DFT results

| crystal | symmetry | system | method | remark | result |
|---|---|---|---|---|---|
| cubic boron nitride | No. 216 | H-Si pair (Hᵢ–Si(B)), charge +1, spin 1/2, about C3v symmetry, nucleus: N with 4 B at 1.53 to 1.57 Å, 3.13 Å from the atom with the most spin, mean of 3 alike | r2SCAN on HSE06 geometries | this charge is never the stable one | CQ(¹⁴N) -0.16 MHz; net spin within the atom's Voronoi cell 0.010 electrons |
| wurtzite aluminium nitride | - | Sc-Ca pair (Sc(Al)–Ca(Al)), charge 0, spin 1/2, about C1 symmetry, nucleus: N with 3 Al at 1.90 to 1.93 Å and 1 Ca at 2.23 Å, with the most spin | r2SCAN on HSE06 geometries | - | CQ(¹⁴N) 4.56 MHz; net spin within the atom's Voronoi cell 0.686 electrons |
| wurtzite GaN | P63mc | B on Ga's site next to interstitial Be, charge +1, spin 1/2, about Cs symmetry, nucleus: N with 1 B at 1.64 Å, 1 Be at 1.80 Å and 3 Ga at 2.04 to 2.11 Å, 1.64 Å from the atom with the most spin, mean of 2 alike | r2SCAN on HSE06 geometries | this charge is never the stable one | CQ(¹⁴N) 1.39 MHz; net spin within the atom's Voronoi cell 0.053 electrons |
| beta-trisilicon tetranitride | - | Hf-C pair (Hf(Si)–C(Si)), charge +1, spin 1/2, about C1 symmetry, nucleus: N with 2 Si at 1.70 to 1.71 Å and 1 Hf at 1.99 Å, 2.67 Å from the atom with the most spin | PBEsol on HSE06 geometries | the sign means little, as η is near 1 | CQ(¹⁴N) 0.89 MHz |